Pb27Sn8VTe36 [Pmm2] / r2SCAN+rVV10 / theoretical density: 7.72 g cm⁻³ / cohesion energy: 3.30 eV/atom
Ca11(CN2)2N6 [P42/mnm], (001) surface, atoms: as cut / G0W0 from r2SCAN, with the vacuum from r2SCAN / G0W0 ionization potential: 4.35 eV / electron affinity χ at the G_0W_0 level: 2.37 eV